With r²SCAN+U, we obtain for the tin vanadium fluoride Sn₂VF₆ (space group P3̄m1) a m*_DOS (electrons) of 1.2 m₀, a N_c at 300 K of 3.2e+19 cm^-3, an energy of the next same-spin conduction band above the lowest conduction band of 0.56 eV and a ΔE to next VB (same spin) of 0.00 eV.
With HSE06, we obtain for CaFe2Ti2(PO4)6 (space group R3) a theoretical min. direct gap of 1.07 eV.
Calculations on the lanthanum palladium oxide La₅Pd₂O₁₂ (space group C2/m) with r2SCAN yield a product of resistivity and electron mean free path along the least favourable axis of 181 ×10⁻¹⁶ Ω m² and a transport spin polarization of -99 %.
With r²SCAN shifted to the HSE06 gap, we obtain for Ca3UN4 (space group P2/c) an absorption threshold for vertical transitions at α = 1 μm⁻¹ of 3.12 eV, a theoretical optical absorption onset relative to E_g of 0.24 eV, an absorption threshold for vertical transitions at α = 10 μm⁻¹ of 3.50 eV, a direct-transition absorption coefficient α(589 nm) of 0.00 per μm and a photovoltaic efficiency limit of a 0.5 μm film from direct optical transitions of 3.7 %.
With r2SCAN, we obtain for the strontium rhodium arsenide SrRh₄As₂ (space group P4₂/mnm) a formation enthalpy of -0.65 eV/atom.
With r2SCAN, we obtain for the strontium bismuth vanadium oxide Sr₂Bi₃V₃O₁₄ (space group P1̄) a CBM effective mass of 4.10 m₀.
With r2SCAN, we obtain for Ag1 Cr1 F2 Te1 (space group P4/mmm) a magnetic moment per atom of 0.00 Bohr magnetons per atom.
Calculations on La3Ni (space group Pnma) with r2SCAN yield an imaginary part of the interband dielectric function at 0.5 eV of 108, an imaginary part of the interband dielectric function at 0.75 eV of 76, an imaginary part of the interband dielectric function at 1 eV of 52, an imaginary part of the interband dielectric function at 1.25 eV of 39, an imaginary part of the interband dielectric function at 1.5 eV of 29 and an imaginary part of the interband dielectric function at 2 eV of 22.
Calculations on C₁₈H₁₄O (space group P2₁) with r²SCAN+rVV10 yield a minimum H–O interatomic distance of 0.99 Å, a minimum C–H interatomic distance of 1.07 Å and a C–C nearest-neighbor distance of 1.21 Å.
Calculations on Cu2 H2 K1 O10 S2 (space group C2/m) with HSE06 yield a maximum absolute site-projected moment within Cu spheres of 0.77 Bohr magnetons.
Calculations on Co1 Ge2 Mg1 O6 (space group P1̄) with r²SCAN+U yield a m*_DOS (electrons) of 0.37 m₀, a N_c at 300 K of 5.6e+18 cm^-3, an energy of the next same-spin conduction band above the lowest conduction band of 1.02 eV, an effective mass (holes) of 33 m₀, a DOS effective mass m*_DOS (holes) of 16 m₀ and a valence-band effective DOS at 300 K of 1.6e+21 cm^-3.
Calculations on C₅H₆ClCrNO₃ (space group Cc) with r²SCAN+rVV10 yield a Cr NQCC (absolute value) of 22.4 MHz, a highest Cr NQR frequency of 11.3 MHz, a chlorine electric field gradient (V_zz) of 15.3 ×10²¹ V/m², an asymmetry parameter of the electric field gradient at Cl of 0.02, a Cl NQCC (absolute value) of 30.2 MHz and a highest Cl NQR frequency of 15.1 MHz.
With r²SCAN+rVV10 shifted to the HSE06 gap, we obtain for Ba2InTiSe5 (space group Cmc21) a refractive index n along [100] at λ = 589 nm of 2.97, a refractive index along the b axis at 589 nm of 2.66 and a c-axis refractive index at 589 nm of 2.63.
Calculations on C₁₄H₁₈Ag₂Br₄N₂ (space group P2₁/c) with r²SCAN+rVV10 yield a minimum C–H interatomic distance of 1.08 Å, a minimum C–N interatomic distance of 1.34 Å, a minimum H–Br interatomic distance of 2.69 Å and a minimum Ag–Br interatomic distance of 2.71 Å.
Calculations on intermetallic PdPtZnAl (space group F4̄3m) with r2SCAN yield a bulk elastic modulus of 184 GPa.
Calculations on the sodium chromium tin fluoride NaCrSnF₆ (space group P3̄1c) with HSE06 yield a theoretical min. direct gap of 4.55 eV and a bandgap calculated with spin–orbit coupling (SOC) of 4.40 eV.